Computed values

PBEsol on HSE06 geometries predicts that an O_N-Mg_Al pair in AlN (aluminum nitride) (charge +1, spin 1/2, about Cs symmetry, nucleus: Al with 4 N at 1.87 to 1.91 Å, 1.91 Å from the atom with the most spin) (remark: the isotropic part lacks core polarization) has a ²⁷Al isotropic hyperfine coupling constant of -13.4 MHz and an axial part b of the aluminum-27 hyperfine interaction (A∥ = A_iso + 2b) of 0.80 MHz. DD-PBE0 on HSE06 geometries gives Co_Al in alpha-alumina [R-3c] (charge -2, spin 1, about C3 symmetry, nucleus: Al with 6 O at 1.77 to 2.02 Å, 3.18 Å from the atom with the most spin, mean of 3 alike) (remark: the isotropic part lacks core polarization) a ²⁷Al isotropic hyperfine coupling constant of -0.66 MHz and an axial part b of the aluminum-27 hyperfine interaction (A∥ = A_iso + 2b) of 0.62 MHz.